DFT results

## Pd2Pt7 (P-62m)
r2SCAN results
C33: 453.4 GPa
C44: 13.97 GPa
Poisson's ratio (Voigt–Reuss–Hill average): 0.446
longitudinal wave velocity of the polycrystalline aggregate: 3.860 km s⁻¹
S-wave velocity of the polycrystalline material: 1.207 km s⁻¹
Debye temperature from elastic constants: 164.7 K

## Al4Au3Ba2As (P-4m2)
PBEsol results
C33: 101.6 GPa
C44: 31.10 GPa
Poisson's ratio (Voigt–Reuss–Hill average): 0.332
longitudinal wave velocity of the polycrystalline aggregate: 3.747 km s⁻¹
S-wave velocity of the polycrystalline material: 1.879 km s⁻¹
Debye temperature from elastic constants: 223.6 K

## ZnSc2LuN (P4/mmm)
HISS results
C33: 242.4 GPa
C44: 93.03 GPa
Poisson's ratio (Voigt–Reuss–Hill average): 0.174
longitudinal wave velocity of the polycrystalline aggregate: 6.069 km s⁻¹
S-wave velocity of the polycrystalline material: 3.813 km s⁻¹
Debye temperature from elastic constants: 478.1 K

## Cu2Rh4Sc2B (I4/mmm)
PBEsol results
C33: 263.4 GPa
C44: 63.31 GPa
Poisson's ratio (Voigt–Reuss–Hill average): 0.332
longitudinal wave velocity of the polycrystalline aggregate: 5.710 km s⁻¹
S-wave velocity of the polycrystalline material: 2.864 km s⁻¹
Debye temperature from elastic constants: 403.0 K

## SnZnBr6 (R-3)
PBEsol results
C33: 59.90 GPa
C44: 16.87 GPa
Poisson's ratio (Voigt–Reuss–Hill average): 0.264
longitudinal wave velocity of the polycrystalline aggregate: 2.960 km s⁻¹
S-wave velocity of the polycrystalline material: 1.677 km s⁻¹
Debye temperature from elastic constants: 184.3 K

## Ni7Mo (P-6m2)
HSE06 results
C33: 405.1 GPa
C44: 60.62 GPa
Poisson's ratio (Voigt–Reuss–Hill average): 0.342
longitudinal wave velocity of the polycrystalline aggregate: 5.970 km s⁻¹
S-wave velocity of the polycrystalline material: 2.928 km s⁻¹
Debye temperature from elastic constants: 440.8 K

## Al2NiIr2MnHf2 (P-4m2)
r2SCAN results
C33: 287.9 GPa
C44: 101.5 GPa
Poisson's ratio (Voigt–Reuss–Hill average): 0.314
longitudinal wave velocity of the polycrystalline aggregate: 5.021 km s⁻¹
S-wave velocity of the polycrystalline material: 2.617 km s⁻¹
Debye temperature from elastic constants: 355.6 K

## Rh4Ir (R-3m)
PBEsol results
C33: 609.4 GPa
C44: 167.3 GPa
Poisson's ratio (Voigt–Reuss–Hill average): 0.252
longitudinal wave velocity of the polycrystalline aggregate: 6.189 km s⁻¹
S-wave velocity of the polycrystalline material: 3.565 km s⁻¹
Debye temperature from elastic constants: 493.6 K

## CdCoSe2 (P-4m2)
LDA results
remark: not the ground state
C33: 27.14 GPa
C44: 11.84 GPa
Poisson's ratio (Voigt–Reuss–Hill average): 0.286

## AuAgCu4Y6 (I4/mmm)
PBEsol results
C33: 124.9 GPa
C44: 38.24 GPa
Poisson's ratio (Voigt–Reuss–Hill average): 0.311
longitudinal wave velocity of the polycrystalline aggregate: 4.201 km s⁻¹
S-wave velocity of the polycrystalline material: 2.200 km s⁻¹
Debye temperature from elastic constants: 265.8 K

## TaNi2YO6 (R3), on the lattice of ScNi2TaO6
HSE06 results
C33: 263.5 GPa
C44: 87.63 GPa
maximum spin magnetic moment on a single atom: 1.700 Bohr magnetons
Poisson's ratio (Voigt–Reuss–Hill average): 0.342
longitudinal wave velocity of the polycrystalline aggregate: 6.452 km s⁻¹
S-wave velocity of the polycrystalline material: 3.161 km s⁻¹

## AlCuAg2Sc4 (R-3m)
r2SCAN results
C33: 165.8 GPa
C44: 34.31 GPa
Poisson's ratio (Voigt–Reuss–Hill average): 0.317
longitudinal wave velocity of the polycrystalline aggregate: 5.111 km s⁻¹
S-wave velocity of the polycrystalline material: 2.646 km s⁻¹
Debye temperature from elastic constants: 329.6 K